Simulation summary

- subsurface interstitial O under the Al/Ni-terminated NiAl(110) surface, the most weakly bound atom of an adsorbed layer of 5.7 O atoms/nm² (4 per cell), with the others left on the surface, most stable site 2.15 to 4.3 Å deep: rev-vdW-DF2 vibrational frequency of O in the fixed host (lowest of three modes) 349 cm⁻¹, vibrational frequency of O in the fixed host (middle of three modes) 438 cm⁻¹, vibrational frequency of O in the fixed host (highest of three modes) 451 cm⁻¹